DFT results

According to HSE06, an atomically thin sheet of GeInGaTe4 (on the lattice of GeBiGaTe4) (remark: doubtful: this k-mesh is coarse for a metal) has a work function φ of 5.41 eV.
According to PET-OMat-S (machine-learned potential), CrCu3 in Pmmn, #59 (-1% biaxial strain in the (001) plane) has an elastic strain energy of 1.598 meV per atom and an average in-plane stress (tensile positive) of -2.032 GPa.
According to r2SCAN, Al4Se4TeS in Pmm2, #25 (+1.5% biaxial strain in the (100) plane) has a calculated lowest direct bandgap of 2.941 eV.
According to PBEsol, Gd2AgZn in P4/mmm (+1% biaxial strain in the (001) plane) has an ε_⊥ (normal to the (001) plane) of -1.224 %.
At the r2SCAN level, Al6O in R-3m, #166 shows a formation enthalpy of -0.51 eV/atom.
At the PET-OMat-S (machine-learned potential) level, HgMg2ZnTe4 in Pmm2, #25 shows a formation enthalpy of -0.59 eV/atom.
According to WC, W2MnPtNi2 in P4mm, #99 (remark: not the ground state) has a mean density of states in a window of roughly ±0.2 eV centred on E_F of 0.935 states/eV per atom, a spin polarization around the Fermi energy of -1.25 % and a maximum local spin moment of 2.871 μB.
According to vdW-DF-C09, carbon tetrafluoride in C2/c, #15 (at 2 GPa) (remark: without LO-TO splitting) has a top zone-centre optical mode of 1259 cm^-1.